At the SevenNet-l3i5 (machine-learned potential) level, tetragonal platinum monosulfide (P42/m, No. 84) ((001) in-plane biaxial strain of +1.5%) shows a lowest optical-branch frequency at the BZ center (negative for an imaginary mode) of 71.00 1/cm. According to HSE06 hybrid DFT, tetragonal BaNbAuAs2 (I-4m2, No. 119) has a calculated VBM–CBM gap of 0.00 eV. At the rVV10 level, SbClBr2 (P1) (remark: doubtful: it relaxed to a cell whose proportions differ from the given one's by over 8%) shows an average volume per atom of 33.4 Å³ per atom. According to DFT (PBEsol), orthorhombic LiGaSeS (I212121, No. 24) ((001) plane strained biaxially by +1.5%, remaining dimensions unchanged) has a low-frequency dielectric constant of 8.5. At the HSE12s level, hexagonal InFeO3 (remark: not the ground state) shows a lowest optical-branch frequency at the BZ center (negative for an imaginary mode) of 83.64 1/cm. According to revTPSS, rhombohedral CsLaTe2 (R3m, No. 160) has a calculated smallest valence-to-conduction band gap at the same k-point of 2.215 eV. According to HSE12s, MgCdGe2P4 (I-4) has a calculated smallest valence-to-conduction band gap at the same k-point of 2.134 eV. According to PET-OMat-S (machine-learned potential), hexagonal ordered Zn0.75Cd0.25S (P63mc, No. 186) has a directionally averaged lattice thermal conductivity κL at room temperature of 12.59 W/(m·K), a phonon thermal conductivity κph in the plane normal to c at room temperature of 12.03 W/(m·K), a κL along the c axis at room temperature of 13.70 W/(m·K) and an average lattice thermal conductivity of the isotopically pure crystal at room temperature of 13.33 W/(m·K). At the DFT-LDA level, hexagonal BaPtAs (P-6m2, No. 187) shows a density of states N(E) averaged over approximately EF ± 0.4 eV of 0.666 states/eV per atom. According to DFT (PBEsol), monoclinic TlInPbBr2I2 (Cm, No. 8) has a formation energy of -0.80 eV/atom. According to r2SCAN meta-GGA, rhombohedral Zn3InGaO6 (R3m, No. 160) has an average volume per atom of 11.7 Å³ per atom. At the HSE06 hybrid DFT level, monoclinic Cd2ZnSe3 (Cc, No. 9) shows a ρ_calc of 5.425 g/cm³, a mean nearest-neighbour distance of 2.534 Å, a length of lattice vector a of 7.333 Å, a b-axis lattice constant of 12.74 Å, a c-axis length of 7.315 Å and a conventional unit cell angle β of 109.2 °. According to DFT (PBEsol), tetragonal RbMgSb (P4/nmm, No. 129) has an elastic stiffness coefficient c13 of 13.07 GPa, an elastic stiffness coefficient c33 of 31.45 GPa, an elastic stiffness coefficient c44 of 9.85 GPa, a Poisson's ratio (Voigt–Reuss–Hill average) of 0.241, a longitudinal sound velocity vl (polycrystalline) of 3.250 km/s and a polycrystalline transverse sound velocity of 1.898 km/s. According to HSE06 hybrid DFT, monoclinic Mg2BeHgZn2Te6 (C2, No. 5) has a ρ_calc of 5.291 g/cm³, a mean nearest-neighbour distance of 2.618 Å, a length of lattice vector a of 6.222 Å, a b-axis lattice constant of 18.70 Å, a c-axis length of 6.228 Å and a conventional unit cell angle β of 90.10 °. At the HSE12 level, YSc2InN (P4/mmm) (+1.5% uniaxial strain along [110], other dimensions held) shows a density of states N(E) averaged over approximately EF ± 0.2 eV of 0.382 states/eV per atom, a total energy per atom referenced to zero strain of 3.187 meV atom⁻¹ and a longitudinal stress in uniaxial tension (+) or compression (−) of 3.480 GPa. According to BLYP, monoclinic BaAg2SiTe3Se (Cm, No. 8) (remark: doubtful: it relaxed to a cell whose proportions differ from the given one's by over 8%) has an average volume per atom of 34.8 Å³ per atom.